Calculated properties

MgCdO2 (No. 123) by LDA (remark: doubtful: it includes the strain energy of another functional's geometry) → energy of mixing from CdO and MgO in the Fm-3m structure 115.5 meV/atom